{"compound": "In2Al2N3Sb", "space_group": "P3m1", "system": "at 0.5 gigapascals", "method": "r2SCAN+D4", "calculated energy gap [eV]": 0.00}
{"compound": "SnSi2O6", "space_group": "C2", "system": "-2.25% isotropic strain within the (001) plane", "method": "HSE06@PBE", "calculated energy gap [eV]": 5.23}
{"compound": "Ta3CN2", "space_group": "Imm2", "system": "Imm2 ordering, 50% unlike pairs", "method": "DFT (PBEsol)", "calculated energy gap [eV]": 0.00}
{"compound": "Sb2SSeI2", "space_group": "Pmn21", "system": "+1.2% uniaxial strain along [010]", "method": "PBE+D4", "calculated energy gap [eV]": 1.39}